La3YS (Pm-3m) was studied in the learned potential PET-MAD, at its own relaxed structure and not DFT's, where its volume in a learned potential, at its own relaxed structure equals 35.50 Å³ per atom, its formation energy in a learned potential, at its own relaxed structures equals -0.819 eV per atom and its energy above rivals in a learned potential, at its own relaxed structures equals 169 meV per atom. zirconium nitride fluoride (ZrNF) (R-3m) was studied in r2SCAN, of the electrons alone, at long wavelengths, where its birefringence equals 0.388 and its refractive index equals 2.337.